Simulation summary

## LaMnSbO6 [P312], (11-20) surface, 7.7 Å film
HSE06 results
electron affinity: 4.36 eV

## Co9 Ta2 W1, (0001) slab, slab thickness ca. 12 Å, Miller indices {111} referred to the underlying cubic lattice
PBEsol results
remark: doubtful: the average over energy may be far from the value at the Fermi level itself, and can even change the other way
density of states within about 0.2 eV of the Fermi level: 1.257 states/eV per atom

## triclinic Ir2 Rh1 S8 [No. 2]
PET-MAD-S 1.6 (machine-learned potential) results
volume: 16.7 Å³ per atom

## triclinic Cd1 Se2 Sn1 [No. 2]
SCAN results
calculated gap between filled and empty levels: 0.000 eV

## tetragonal Cu2 Se4 Si1 (101) [No. 121], 9.5-Å-thick slab
WC results
remark: doubtful: it includes the strain energy of another functional's geometry
surface energy: 0.38 J/m²

## tetragonal Ag5 F8 In1 [No. 82]
HLE17 results
calculated widest gap near the Fermi level: 1.839 eV
calculated gap between filled and empty levels: 1.839 eV

## Al4 Cr1, (101) slab, approximately 12 Å in thickness, {215}-oriented in the parent tetragonal frame, gold in place of the outermost aluminum
rMS-RPBEl results
density of states within about 0.2 eV of the Fermi level: 0.470 states/eV per atom
spin polarisation near the Fermi level: -14.53 %
largest spin moment on one atom: 3.387 μB

## monoclinic Br5 Cs2 Tl3 [No. 12], Vac_Tl^{0} defect (6-fold site), 30-atom simulation cell
r2SCAN results
mean outward shift of the defect site's first shell of neighbours: 0.183 Å
largest shift of a host atom: 0.404 Å

## AgAuS2 [P21/c], Se substituting for S (3-fold site), 6.25% Se
PBE0 results
calculated widest gap near the Fermi level: 1.854 eV
calculated gap between filled and empty levels: 1.854 eV

## BaIr2BP [I4mm], neutral Ir vacancy, 25-atom cell, from the pure elements
HSE06 results
remark: doubtful: it includes the strain energy of another functional's geometry
defect formation energy: 2.79 eV

## trigonal manganese disulfide (MnS2) [No. 164], freestanding sheet, thickness of 3 layers
PBEsol+DMFT results
largest lasting moment of a d shell in the paramagnet: 2.953 μB
largest instantaneous moment of a d shell: 3.218 μB

## orthorhombic La2 N3 Ru1 [No. 71]
BLYP results
density of states within about 0.4 eV of the Fermi level: 0.679 states/eV per atom

## tetragonal Ba2 In1 Sr1 (100) [No. 82], 14.1-Å-thick slab
HSE06 results
density of states within about 0.2 eV of the Fermi level: 0.978 states/eV per atom

## orthorhombic Cr3 Ni5 [No. 65], Co_Ni defect (site 1 of 3), 1 of 20 replaced
PET-OMat-S (machine-learned potential) results
substitution energy: 0.18 eV

## TmAl3B4O12 [R32], neutral B vacancy (site 1 of 2), 40-atom cell
PBEsol results
net spin moment of the cell: 7 μB
largest spin moment on one atom: 1.831 μB

## W2RhCo [I4/mmm], Zr substituting for W, 1 in 16
HISS results
density of states within about 0.4 eV of the Fermi level: 0.427 states/eV per atom

## Sc2BiO [P4/nmm], (001) surface, 8.3 Å film
LDA results
remark: doubtful: it includes the strain energy of another functional's geometry
surface energy: 0.65 J/m²

## orthorhombic Al2 Au1 Ti3 [No. 65]
r2SCAN results
energy of formation: -0.47 eV per atom

## LuFe4Cu3O12 [Im-3]
AM05 results
remark: doubtful
spin polarisation near the Fermi level: -23.04 %

## trigonal C1 F2 Y2 (11-20) [No. 164], 10.9-Å-thick slab
r2SCAN results
ionization potential: 3.09 eV

## monoclinic B1 Cs3 P2 (110) [No. 15], 6.6-Å-thick slab
HSE06 results
electron affinity: 1.10 eV

## rhombohedral Co1 In2 Ni1 Sb2 [No. 160]
MACE-MPA-0 (machine-learned potential) results
volume: 20.3 Å³ per atom

## cubic Cr1 Ga1 Ru1 V1 [No. 216]
PBEsol results
remark: doubtful
lattice constant a: 5.934 Å
density: 8.701 g/cm³
mean distance to the nearest neighbour: 2.570 Å
shortest distance between two atoms: 2.570 Å

## monoclinic ordered Ta0.5Nb0.5As0.5P0.5 [No. 9], Ge_As defect (site 1 of 2), 1 of 8 replaced
LDA results
remark: doubtful: it includes the strain energy of another functional's geometry
substitution energy: 0.92 eV